Computed values

DFT (LDA) run on PdAuCu2Sn2 (Imma) (remark: doubtful: it includes the strain energy of another functional's geometry) finished: formation energy = -0.16 eV/atom
PET-OMat-S (machine-learned potential) run on CsPdBr3 (C2/m) finished: formation energy = -1.09 eV/atom
PET-MAD-S 1.6 (machine-learned potential) run on LaAuCuPt (Cmc21) finished: formation energy = -0.68 eV/atom
DFT-r2SCAN run on Mn2ZnC (P63/mmc) (remark: doubtful: it includes the strain energy of another functional's geometry) finished: formation energy = -0.09 eV/atom
OFR2 run on AgCu2Al2 (P4/mbm) (remark: doubtful: it includes the strain energy of another functional's geometry) finished: formation energy = -0.09 eV/atom
r2SCAN+D3(BJ)-ATM run on Rb2PdF6 (Fm-3m) finished: formation energy = -2.36 eV/atom
DFT-r2SCAN run on LaCu2O4 (I41/a) finished: formation energy = -1.89 eV/atom
DFT-PBEsol run on MgPbSSe (P-6m2) finished: formation energy = -0.88 eV/atom
r2SCAN+SOC run on Nb2W3Mo4 (P-3m1) finished: formation energy = -0.09 eV/atom
DFT (LDA) run on MoSn4S10 (C2/m), sheet, 1 layer (remark: doubtful: it includes the strain energy of another functional's geometry) finished: formation energy = -0.43 eV/atom
DFT-PBEsol run on ZnMoO4 (P2/c) finished: formation energy = -1.85 eV/atom; vs observed: ZnMoO4 (P-1): formation enthalpy -1139.7 kJ/mol
MACE-MPA-0 (machine-learned potential) run on RuRh2Pt (P4mm) finished: formation energy = 0.01 eV/atom
r2SCAN+rVV10 run on Ta3NbNi16Al4 (P-43m) finished: formation energy = -0.32 eV/atom
BEEF-vdW run on CaSc4Zn5 (P4/mmm) (remark: doubtful: it includes the strain energy of another functional's geometry) finished: formation energy = -0.34 eV/atom
SevenNet-l3i5 (machine-learned potential) run on YNiZn3 (P21/m) finished: formation energy = -0.36 eV/atom
optPBE-vdW run on BaAl2O4 (P6322) finished: formation energy = -3.32 eV/atom; vs observed: BaAl2O4 (P63): formation enthalpy -557.88 kcal/mol (298 K)